Crystal; Space group; Functional; Result
HgNiCl5; C2/c; r2SCAN+U+rVV10; "electron density of states mass 2.4 m_e; effective density of conduction states at 300 K 9.6e+19 per cm³; distance to the next conduction band of its spin 1.46 eV; hole mass 4.9 m_e; hole density of states mass 6.8 m_e; effective density of valence states at 300 K 4.4e+20 per cm³"
WMo2S6; P3m1, trigonal; r2SCAN+rVV10; "electron density of states mass 3.0 m_e; effective density of conduction states at 300 K 1.3e+20 per cm³; distance to the next conduction band 0.00 eV; hole mass 0.89 m_e; hole density of states mass 0.83 m_e; effective density of valence states at 300 K 1.9e+19 per cm³"